First-principles data

| crystal | symmetry | case | functional | remark | result |
|---|---|---|---|---|---|
| TiV2O4 | C2/m | (201) surface | r²SCAN+rVV10 | - | surface energy 1.52 J m-2 |
| orthorhombic MgPd₂Sn₂ intermetallic | #59 | (010) surface | RPBE | on (010), nearest to Mg and Pd | activation barrier E_a for dissociating gaseous CO₂ on the surface, calculated with the RPBE functional 0.85 eV; dissociation barrier of adsorbed CO₂ (RPBE) 1.50 eV; RPBE energy of the CO₂ dissociation transition state relative to the gas-phase molecule and clean surface 0.85 eV; final-state energy E_FS for CO₂ dissociation (adjacent fragments, RPBE) 0.13 eV |
| tetragonal Hf₄N₅ (hafnium nitride) | #87 | Ti in dilute solid solution | DFT (r2SCAN) | - | ΔH_sol(Ti) -1.93 eV; heat of solution of titanium at its solubility limit 0.46 eV; ΔV_rel(Ti) -3.1 Å³ |
| alpha-mercury(II) sulfide | - | - | an optimally tuned hybrid (PBE-based) | - | tuned fraction of short-range exact exchange 23.4 %; quadratic spread of the Wannier function used to tune the functional 3.16 Å² |
| Cd4TeS3 | R3m | - | r²SCAN+rVV10 | - | calculated VBM–CBM gap 0.21 eV |
| monoclinic Hf₄Zr₃N₈ (hafnium zirconium nitride) | #12 | neutral N vacancy defect, N-rich | DFT (r2SCAN) | - | defect formation energy 3.83 eV |
| Ni5Zn2Sb | I4/mmm | - | DFT (r2SCAN) | - | compression modulus 177 GPa |
| tetragonal La₂RuIn₈ intermetallic | #123 | - | r²SCAN+rVV10 | - | D_calc 7.90 g/cc; energy above the convex hull of competing phases 4 meV/atom; cohesive energy of the solid 3.80 eV per atom; total density of states (TDOS) at E_F 0.37 per eV per atom |